DFT results

1. In2GaAsSb2 (P3m1), -0.75% equibiaxial strain in (0001): SevenNet-0+D3(BJ) (machine-learned potential) (remark: without LO-TO splitting) maximum zone-center phonon frequency (no LO-TO splitting) 201 1/cm
2. BaSrGa2Sn2 (P4mm): r²SCAN+SOC enthalpy of formation -0.4 eV/atom
3. Y2Ga2Se (R-3m): TM computed bandgap 0.0 eV
4. Sr4SnTe5 (I4/mmm): r²SCAN+SOC computed bandgap 0.9 eV